CH3 adsorbed on Ru(10-15) precovered with 1.8 acac per nm², 1.69 nm² cell, acac: acetylacetonate by rev-vdW-DF2 => d_min(C–Ru), adsorbate C to surface Ru 2.16 Å, longest C–H bond in the adsorbed species 1.14 Å
amorphous Ga-Zn oxide (Ga:Zn = 2:1), O atom (bonded to 3 Ga at 1.86 to 1.95 Å) (the higher in coupling of 2 such), defect-free, quenched sample 5 by HSE06 on r2SCAN geometries (remark: such values missed their lab check; a learned potential made the glass) => electric quadrupole coupling constant C_Q of the O-17 nucleus 6.33 MHz
a-HfO₂ (6.7 OH/nm²), reaction O-AlMeCl* + H2O → O-AlCl(OH)* + CH4 (co-reactant's ligand exchange; following O-H* + AlMe2Cl → O-AlMeCl* + CH4; the grafted Al is bonded to one O and one OH of the surface), cell area 1.19 nm² by r2SCAN+rVV10 (remark: one patch of a glass that a learned potential made; charges from the smooth valence density) => Bader charge on the reacting Al atom in the transition state 2.44 e, Bader charge on the reacting C atom in the transition state -0.60 e, Bader charge on the reacting O atom in the transition state -1.30 e, Bader charge on the reacting H atom in the transition state 0.38 e
fluorinated m-ZrO₂(1̄11) with 18.0 F/nm², ligand transfer F* + BCl3 → Cl* + BFCl2, which hands Cl to a top Zr atom (originally bonded to 5 F and 3 O; already with 1 Cl in place of as many F), 1.33 nm² supercell by r2SCAN+rVV10 (remark: a surface atom is also pulled from its site; the product has a lower form; the starting surface has a lower form; the surface is metastable, as it has a lower form) => zero-point correction to ΔEr, non-interacting reactants to non-interacting products 0.01 eV
reaction C2H2* → 2 CH* on Al/Cu-terminated η2-CuAl(001) (axes b < c < a) by rev-vdW-DF2 (remark: not checked against measurements) => reaction energy relative to isolated adsorbed species, without coadsorbate interactions 0.28 eV
the reaction N2H4* → NH2NH* + H* on Rh(111) precovered with 1.9 (Cp) per nm², 1.57 nm² cell by rev-vdW-DF2 (remark: this method missed its lab check on clean surfaces' barriers; the clean surface's cell may differ in width) => transition-state energy relative to that on the clean surface, both referenced to the gas phase 0.33 eV
rutile SnO₂ (P4₂/mnm, #136), tin-site vanadium, total magnetic moment 1 μB for q = 0 and 2 μB for q = -1 by HSE (remark: such barriers missed their lab check, and real ones can be far lower) => classical electron capture barrier at charge 0 from the configuration coordinate diagram 0.17 eV, Marcus-theory energy barrier to electron capture, initial charge 0 0.17 eV, classical hole trapping barrier from configuration-coordinate potential energy curves, defect charge -1 before capture 1.05 eV, nonradiative hole capture barrier in the Marcus approximation, charge state -1 before capture 1.01 eV
Ti substituting for Al at the Σ3 (111)[1-10] symmetric tilt grain boundary in CsCl-type RuAl, 3.24 solute atoms per nm² by PBEsol + Landauer transport (remark: the same calculation in r2SCAN missed its lab check on pure metals' clean boundaries; the solute hardly binds there; the solute's site lies off the boundary plane; may not be converged) => increase in resistance-area product over the clean boundary -0.060 fΩ m², RA product 1.43 fΩ m², mean electron reflection probability 66.5 %, areal Landauer conductance 0.4642 ×10¹⁵ S/m²
wurtzite ZnO (P63mc), Li on Zn's site next to N on O's site, charge -1, spin 1/2, about C3v symmetry by DD-PBE0 on HSE06 geometries => net unpaired spin on all lithium atoms combined 0.04 electrons, net unpaired spin on all nitrogen atoms combined 0.84 electrons, net unpaired spin on all oxygen atoms combined 0.08 electrons, net unpaired spin on all zinc atoms combined 0.04 electrons
C (Fd-3m), Al on C's site next to Mg on C's site, in its lowest form at each charge by HSE => hydrostatic strain-induced shift in formation energy for charge state q = 0 at ΔV/V = -1.5% 721 meV, hydrostatic strain-induced shift in formation energy for charge state q = 0 at ΔV/V = +1.5% -709 meV, change in defect formation energy at -2% biaxial strain in the (001) plane, most favorable orientation, charge state 0 1585 meV, change in defect formation energy at +2% biaxial strain in the (001) plane, most favorable orientation, charge state 0 -1742 meV, strain-induced shift in formation energy for the lowest-energy defect orientation, uniaxial stress along [110], -1% strain, q = 0 262 meV, strain-induced shift in formation energy for the lowest-energy defect orientation, uniaxial stress along [110], +1% strain, q = 0 -602 meV
amorphous multicomponent oxide with In, Ga and Zn cations in a mole ratio of 2:1:1, In atom (neighbours O at 2.13, 2.13, 2.21, 2.22, 2.28 and 2.30 Å; nearest metal Zn at 2.87 Å; 4.97 Å from the defect) at an O vacancy with one H 2.0 Å away (charge 0; as H on metal; the missing O was bonded to 1 In, 1 Ga and 1 Zn; the metals nearest to the vacant site are Ga at 1.7 Å, In at 2.3 Å, Zn at 2.6 Å, Zn at 2.9 Å and Ga at 3.4 Å) by HSE06 on r2SCAN geometries (remark: a learned potential made the glass; this form is never the stable one in HSE06) => local s spin magnetization inside the PAW sphere 0.003 electrons, α minus β p-electron population in the atom's PAW sphere 0.002 electrons, d component of the site-projected spin magnetisation (PAW sphere) 0.001 electrons
HCN* dissociation into CH* + N* on ScSi(010) (Sc/Si termination, c < a < b setting) by harmonic transition-state theory on RPBE//rev-vdW-DF2 => log10 of the rate constant of the forward reaction in s⁻¹ at 200 °C 1.0, log10 of the rate constant of the forward reaction in s⁻¹ at 300 °C 3.0, log10 of the rate constant of the forward reaction in s⁻¹ at 400 °C 4.5, log10 of the reactive uptake coefficient per gas-surface collision at T = 300 °C -2.4